First-principles data

monoclinic HfO$_2$, complex of a Sn dopant on a Hf site and the Li interstitial (Sn$_{Hf}$–Li$_{i}$), charge 0, spin 1/2, about C1 symmetry, nucleus: O with 2 Hf at 2.03 to 2.13 Å, 1 Sn at 2.14 Å and 1 Li at 2.22 Å, 2.14 Å from the atom with the most spin
functional: DD-PBE0 on HSE06 geometries
remark: this charge is never the stable one; the sign means little, as η is near 1
quadrupole coupling eQVzz/h of ¹⁷O: 1.87 MHz